First-principles data

Pb₂Zn₂S₃Te [Amm2], at 3 GPa / HSE06 hybrid DFT / volume per atom 26.4 A^3/atom
V₄Mo₃Ru₂ [P3̄m1], at 4 GPa / SOGGA / volume per atom 13.5 A^3/atom
Gd₃Al [P4mm] / GGA-PBEsol (remark: not the ground state) / volume per atom 26.2 A^3/atom
SiNbO4 [I-4m2] / GGA-PBEsol / volume per atom 10.9 A^3/atom
Pb₃SnSeTe₂S [Pmm2], -0.8% biaxial strain in the (001) plane / PET-OMAD-S (machine-learned potential) / volume per atom 29.5 A^3/atom
RuPdSb [F4̄3m] / HSE06 hybrid DFT / volume per atom 18.2 A^3/atom
W₄Te₇S [Pm], -0.75% biaxial strain in the (001) plane / rVV10 / volume per atom 25.9 A^3/atom
Au₆Cd [R3̄], at 5 GPa / PET-MAD-S 1.6 (machine-learned potential) / volume per atom 17.4 A^3/atom